DFT results

Within rSCAN, In2Al3AsSb4 [Imm2, No. 44] is found to have a hole mass (harmonic mean over directions) of 0.125 m_e. Within LDA, Al3P2As [P3m1, No. 156] is found to have a hole mass (harmonic mean over directions) of 0.306 m_e, a shear modulus (Hill average) of 44.92 GPa, a Young's modulus (Hill average) of 114.5 GPa, an elastic constant C11 of 153.6 GPa and an elastic constant C12 of 54.96 GPa.